Simulation summary

Nb2VO3 [P4/mmm]; r²SCAN; shear modulus: 141 GPa; Young's modulus: 354 GPa
BaGe2 [P4332]; r²SCAN; shear modulus: 28 GPa; Young's modulus: 71 GPa
Re5B7 [P-6m2, #187], no spin; r²SCAN; shear modulus: 267 GPa; Young's modulus: 642 GPa
ZnCr5N2 [C2/m, #12]; r²SCAN; shear modulus: 90 GPa; Young's modulus: 220 GPa
D022 titanium trialuminide; r²SCAN; shear modulus: 97 GPa; Young's modulus: 228 GPa [experiment: shear modulus = 93 GPa (tI8, polycrystal, average of single-crystal constants), Young's modulus = 215 GPa]
Cu2O3 [C2/c, #15]; r2SCAN+U; shear modulus: 47 GPa; Young's modulus: 126 GPa
Os2Zr5B8 [Immm, #71]; r²SCAN; shear modulus: 169.9 GPa; Young's modulus: 413 GPa
Bi2PoTe2 [P21/m]; r2SCAN+rVV10; shear modulus: 19 GPa; Young's modulus: 47 GPa
wurtzite CdO [P63mc]; r²SCAN; shear modulus: 15 GPa; Young's modulus: 44 GPa
Ir2GaFe3O9 [P63/mcm, #193]; r²SCAN; shear modulus: 78 GPa; Young's modulus: 207 GPa
MnTa8B18 [R-3m, #166]; r²SCAN; shear modulus: 214 GPa; Young's modulus: 519 GPa
LaIBr [R3m, #160]; r2SCAN+D4; shear modulus: 10 GPa; Young's modulus: 24 GPa